- tetragonal magnesium mercury telluride MgHg₇Te₈ (space group #121): r2SCAN0 calculated band gap Eg 0.90 eV
- rhombohedral manganese tin selenide Mn₃Sn₂Se₂ (space group #166): HSE06 calculated band gap Eg 0.00 eV
- tetragonal zirconium digermanide (space group #129): PBEsol calculated band gap Eg 0.00 eV [expt.: ZrGe2 (oC12 (ZrSi2), Cmcm): band gap = 0 eV (a metal, no gap)]
- orthorhombic yttrium orthoscandate (space group #62), -3% strain along [001], no Poisson relaxation: GW (G0W0 from r2SCAN) calculated band gap Eg 6.93 eV [expt.: YScO3 (amorphous): band gap = 6.0 eV (film)]